First-principles data

Pd2Si (palladium silicide) (Fm-3m), (1 1 1) facet, thickness t = 13.1 Å | hybrid DFT (HSE06) | computed band gap: 0.00 eV [observed: bulk Pd2Si (P-62m): band gap = 0 eV (a metal, no gap)]
Ti-Zn-Al compound Ti5Zn4Al (P4/mmm), (1 1 0) facet, thickness t = 7.9 Å | hybrid DFT (HSE06) | density of states within about 0.2 eV of the Fermi level: 0.391 states/eV per atom | spin polarisation near the Fermi level: 0.74 % | largest spin moment on one atom: 1.438 μB
HgC4N2H4Br2 (C2/m), (1 0 0) facet, thickness t = 6.0 Å | MS2 (remark: doubtful: it includes the strain energy of another functional's geometry) | surface energy: 0.05 J/m²
RbTlI2 (rubidium thallium iodide) (R-3m) | DFT (PBEsol) (remark: doubtful: it relaxed to a cell whose proportions differ from the given one's by over 8%) | elastic Debye temperature: 102.0 K
MgCdTe2 (magnesium cadmium telluride) (P1) | DFT (r2SCAN) | computed widest gap near the Fermi level: 2.035 eV | computed gap between filled and empty levels: 2.035 eV
Cu2CdSnTe4 (copper cadmium tin telluride) (I-42m), In incorporated on the Cd sublattice (In_Cd), sublattice concentration 1/4 | hybrid DFT (HSE06) | computed widest gap near the Fermi level: 0.414 eV | computed gap between filled and empty levels: 0.000 eV
vacancy-ordered double perovskite PdRb2Br6 (Fm-3m), (1 1 0) facet, thickness t = 14.6 Å | TASK | electron affinity: 5.65 eV
Sn2Sb2STe4 (P-3m1), Br incorporated on the Te sublattice (Br_Te) (6-fold site), sublattice concentration 1/16 | hybrid DFT (HSE06) (remark: doubtful: it includes the strain energy of another functional's geometry) | substitution energy: 0.08 eV
Ta5Au (Cmmm), (100) surface, 5.1 Å film | MS-B86bl | density of states within about 0.2 eV of the Fermi level: 1.037 states/eV per atom
Pd11SiIn4 (C2), far pair | r2SCAN+SOC (remark: doubtful: it includes the strain energy of another functional's geometry) | interaction energy of the pair (negative for attraction): -0.205 eV
Fe-Co-Ni compound FeCoNi, (001)-cut slab, roughly 11 angstroms thick, using the ordered phase's crystallographic axes | DFT (PBEsol) | density of states within about 0.2 eV of the Fermi level: 0.992 states/eV per atom | spin polarisation near the Fermi level: -66.50 % | largest spin moment on one atom: 2.935 μB
AgRhF5 (silver rhodium fluoride) (C2/c), neutral F vacancy defect (v_F) (site 2 of 3), calculated in a cell of 28 atoms | hybrid DFT (HSE06) | density of states within about 0.4 eV of the Fermi level: 0.115 states/eV per atom | spin polarisation near the Fermi level: -97.22 % | net spin moment of the cell: 3 μB | largest spin moment on one atom: 0.586 μB
Ir-Pt compound IrPt3 (P4/nmm), (1 0 0) facet, thickness t = 5.5 Å | HSEsol (remark: doubtful: it includes the strain energy of another functional's geometry) | surface energy: 2.20 J/m²
VCr2Mn (F-43m), (110) surface, 4.0 Å film | DFT (PBEsol) (remark: doubtful) | surface energy: 3.29 J/m²
Rh-Ni-Zn compound Rh4NiZn (C2/m) | DFT (r2SCAN) | lattice constant a: 4.581 Å | lattice constant b: 7.907 Å | lattice constant c: 4.584 Å | density: 11.27 g/cm³ | mean distance to the nearest neighbour: 2.627 Å | β of the conventional cell: 108.1 °
Ca2SnSe4 (Cmmm), neutral Se-on-Sn antisite, 28-atom cell, from the pure elements | hybrid DFT (HSE06) (remark: doubtful: it includes the strain energy of another functional's geometry) | formation energy: 2.31 eV
rock-salt GaTe, I incorporated on the Te sublattice (I_Te), sublattice concentration 1/16 | hybrid DFT (HSE06) | density of states within about 0.4 eV of the Fermi level: 0.363 states/eV per atom
Sr4Cd2Bi3Sb (Cm) | DFT (PBEsol) | volume: 33.7 Å³ per atom
W3TaS4Se4 (Cm) | HISS | density of states within about 0.4 eV of the Fermi level: 0.175 states/eV per atom
Y3ScO (Pm-3m), neutral Sc vacancy, 35-atom cell, from the pure elements | hybrid DFT (HSE06) (remark: doubtful: it includes the strain energy of another functional's geometry) | formation energy: 1.39 eV
ZnIn4Ga5 (P1), Tl substituting for Ga (site 2 of 5), 1 in 15 | BEEF-vdW (remark: doubtful: it includes the strain energy of another functional's geometry) | substitution energy: 0.19 eV
Mg-In compound Mg7In (C2/m), neutral In-on-Mg antisite (In_Mg) (next to 2 In and 10 Mg), calculated in a cell of 32 atoms | TASK | density of states within about 0.4 eV of the Fermi level: 0.342 states/eV per atom
In3Ga4AlSb8 (Cm), neutral Ga vacancy (site 1 of 4), 48-atom cell, from the pure elements | DFT (LDA) (remark: doubtful: it includes the strain energy of another functional's geometry) | formation energy: 2.45 eV
AgZn2InTe4 (I-42m), Pb substituting for In, 1 in 4 | r2SCAN+rVV10 (remark: doubtful) | net spin moment of the cell: 0.491 μB | largest spin moment on one atom: 0.060 μB